First-principles data

HSE06 predicts that the N dopant at the O site of amorphous Ga-Zn-O with cation ratio Ga:Zn = 1:1 (for EF at the conduction band minimum and ½N2 and ½O2 reservoirs, at the oxygen site formerly bound to gallium at 1.84 and 1.89 Å and zinc at 1.91 Å) (remark: a learned potential made the glass; not checked against measurements, and a related check on crystals missed; a single hole may be bound too weakly; one site in one model) has a formation energy (charge 0) of 4.29 eV.
PBEsol (partly with r2SCAN force constants) + T-matrix and Boltzmann transport gives a Be atom occupying a B lattice site in cubic BAs (N_defect = 1e20 cm^-3, charge state -1, free-carrier scattering omitted) (remark: the same calculation in r2SCAN missed its lab check on dopants that give free carriers) a lattice thermal conductivity at 300 K (with only the defect's mass change) of 1250 W/(m K) and a lattice thermal conductivity at 300 K (with only the defect's force-constant change) of 284 W/(m K).